Simulation summary

r2SCAN+rVV10 gives Tl2CaTa2O7 (C2/m) a CBM effective mass of 0.48 mₑ.
DFT-r2SCAN predicts that LiRh2Be2 (P4/mbm) has a ρλ along the worst axis of 15.1 ×10⁻¹⁶ Ω m².
DFT-r2SCAN predicts that trigonal Ba2SrGa2 (P-3m1, no. 164) has an atomic volume of 38 Å^3/atom.
r2SCAN+rVV10 gives rhombohedral Ca2P2Se6 (R-3, no. 148) a distance between the nearest phosphorus and selenium atoms of 2.20 Å and a distance between the nearest calcium and selenium atoms of 2.96 Å.
r2SCAN+rVV10 predicts that C7H4Cl4FGaO (P21/m) has a CBM effective mass of 3.90 mₑ.
r2SCAN+rVV10 shifted to the HSE06 gap predicts that monoclinic PdP2S6 (C2, no. 5) has a computed absorption threshold measured from the band-gap energy of 0.23 eV, a photon energy at which the direct absorption coefficient reaches 10 μm⁻¹ of 1.68 eV, an optical absorption coefficient for vertical transitions at a wavelength of 589 nm of 50 per μm and a photovoltaic efficiency limit of a 0.5 μm film from direct optical transitions of 25.5 %.
r2SCAN+rVV10 predicts that tetragonal Li2TlInTe4 (I-4, no. 82) has a V_zz at the Te nucleus of -40.3 ×10²¹ V/m² and a (V_xx − V_yy)/V_zz at the Te site of 0.66.
DFT-r2SCAN gives cubic ScCoNiSn (F-43m, no. 216) an optical reflectivity R at 450 nm of 41 %, an optical reflectivity R at 550 nm of 51 %, an optical reflectivity R at 633 nm of 57 % and an optical reflectivity R at 650 nm of 58 %.
r2SCAN+rVV10 predicts that monoclinic BaLaCuTe3 (P21/m, no. 11) has a formation energy per atom of -1.5 eV per atom.
r2SCAN+U gives tetragonal LiCeTiO4 (P4/nmm, no. 129) a hole effective mass m_h* in the (001) plane of 2.7 mₑ.
DFT-r2SCAN gives tetragonal ScZr2Rh (I4/mmm, no. 139) a formation energy per atom of -0.4 eV per atom.
r2SCAN+rVV10 predicts that monoclinic Si3PH9 (P21/c, no. 14) has a per-atom electron population of the occupied Si(3p) states of 2.5, a barycentre of the filled part of the Si 3p band referenced to the valence band edge E_v of -2.87 eV, a per-atom electron population of the occupied P(3p) states of 3.7, a barycentre of the filled part of the P 3p band referenced to the valence band edge E_v of -1.67 eV, a per-atom electron population of the occupied H(1s) states of 1.1 and a barycentre of the filled part of the H 1s band referenced to the valence band edge E_v of -3.65 eV.
DFT-r2SCAN predicts that tetragonal LiPt2Al (I4/mmm, no. 139) has a Pt-5d N(E_F) per eV per Pt atom of 0.12 and an Al-3p N(E_F) per eV per Al atom of 0.22.
DFT-r2SCAN predicts that tetragonal VPt6Ga (P4/mmm, no. 123) has an avg. Bader charge (V) of 1.45 e, an avg. Bader charge (Pt) of -0.40 e and an avg. Bader charge (Ga) of 0.96 e.
r2SCAN+rVV10 predicts that Ba5GeBr5 (C2/m) has a V_zz at the Ge nucleus of 3.45 ×10²¹ V/m², a (V_xx − V_yy)/V_zz at the Ge site of 0.69, a Ge quadrupolar coupling constant C_Q (absolute value) of 16.4 MHz and a highest pure quadrupole resonance frequency of germanium of 2.62 MHz.
r2SCAN+rVV10 gives rhombohedral Fr3Cu3Sb2 (R-3m, no. 166) a V_zz at the Cu nucleus of -8.54 ×10²¹ V/m², a (V_xx − V_yy)/V_zz at the Cu site of 0.13, a Cu quadrupolar coupling constant C_Q (absolute value) of 45.4 MHz, a highest pure quadrupole resonance frequency of copper of 22.8 MHz, a V_zz at the Sb nucleus of 0.08 ×10²¹ V/m² and a (V_xx − V_yy)/V_zz at the Sb site of 0.00.